Simulation summary

Calculations on Zr4AuAg in P4/mmm with PBEsol yield a lowest optical phonon at the zone centre (negative if imaginary) of 66.56 cm⁻¹.

With MACE-MPA-0 (machine-learned potential), we obtain for a neutral Y vacancy in YRh2GaSi in P4/nmm (30-atom cell, from the pure elements) a defect formation energy of 3.81 eV.

Calculations on a (110) film of YMnAu4 (about 8 Å thick, with Ag for the outermost Au) with AM05 yield a density of states within about 0.2 eV of the Fermi level of 0.563 states/eV per atom and a largest spin moment on one atom of 4.104 μB.

Calculations on a (110) film of IrPtGe4 (about 8 Å thick, with Pd for the outermost Ir) with optB88-vdW yield a density of states within about 0.2 eV of the Fermi level of 0.402 states/eV per atom.

With r2SCAN, we obtain for RbCaCO3F in P-6m2 a theoretical smallest direct gap of 4.972 eV.

Calculations on ordered Sn0.75Ge0.25Se in P4/mmm with SG4 yield a theoretical band gap of 0.00 eV.

Calculations on Hg substituting for Ga in Y2Zn4GaAl3 in P-4m2 (1 in 4) with PBEsol yield a density of states within about 0.4 eV of the Fermi level of 0.274 states/eV per atom.

With PBEsol, we obtain for SrAu6Ge in R-3m (remark: without LO-TO splitting) a top optical phonon of 229 cm-1.

With r2SCAN, we obtain for ScZrGe in P4/nmm a volume of 20.9 Å³/atom.

Calculations on the (0001) surface of Mg2PtSn in P6_3/mmc (12.6 Å film) with LDA (remark: doubtful: it includes the strain energy of another functional's geometry) yield a surface energy of 1.03 J/m2.

Calculations on the (010) surface of ordered Cs0.75Na0.25Te in Immm (9.7 Å film) with WC (remark: doubtful: it includes the strain energy of another functional's geometry) yield a surface energy of 0.33 J/m2.

With r2SCAN+D4+SOC, we obtain for the (10-10) surface of AuBi2Sb in R-3m (7.4 Å film) a density of states within about 0.2 eV of the Fermi level of 0.308 states/eV per atom.

With PBEsol, we obtain for a neutral C vacancy in Sc3C2Sb in P63/mmc (36-atom cell, from the pure elements) a defect formation energy of -0.13 eV.

With HLE17, we obtain for neutral antisite Y on the In sublattice (Y_{In}) in Y4In2O in I4/mmm (35-atom cell) a density of states within about 0.4 eV of the Fermi level of 0.744 states/eV per atom.

With PBEsol, we obtain for the (10-11) surface of In2Te3 in R-3c (12.2 Å film) an electron affinity of 4.67 eV.

With HSE06, we obtain for Sc substituting for Ca (Sc_{Ca}) in CaMgNiGe2 in I-4m2 (1 in 5) a substitution energy of -0.38 eV.

Calculations on Ge substituting for Bi (Ge_{Bi}) (11-fold site) in a sheet of CuBi (1 in 16) with vdW-DF3-opt1 (remark: doubtful) yield a work function of 4.01 eV.

Calculations on MgLa2Co2 in Immm with MACE-MPA-0 (machine-learned potential) (remark: doubtful: it relaxed to a cell whose proportions differ from the given one's by over 8%) yield an energy of formation of -0.07 eV/atom.

With PBEsol, we obtain for F substituting for O (F_{O}) (site 2 of 3) in Ba2SrTaO6 in P2_1/c (1 in 24) a density of states within about 0.4 eV of the Fermi level of 0.845 states/eV per atom.

Calculations on Sr substituting for In in zinc-blende InSb in F-43m (1 in 16) with optB86b-vdW (remark: doubtful) yield a net spin moment of the cell of 0.498 μB and a largest spin moment on one atom of 0.023 μB.

With HSE03, we obtain for AgAuIn4 in I422 an energy of mixing from AgIn2 and AuIn2 in the I4/mcm structure of -5.573 meV/atom.

Calculations on a neutral Zr vacancy defect (v_{Zr}) in Pb2ZrTiO6 in Cm (40-atom cell) with HSE06 yield a mean outward shift of the defect site's first shell of neighbours of 0.161 Å and a largest shift of a host atom of 1.034 Å.

With LDA, we obtain for the (11-20) surface of Ba4Rh2AuZn in P-6m2 (11.3 Å film) a work function of 1.83 eV.

With HSE06, we obtain for a neutral Ag-on-Pd antisite in PdAgO3 in Cmmm (30-atom cell, from the pure elements) (remark: doubtful: it includes the strain energy of another functional's geometry) a defect formation energy of 2.38 eV.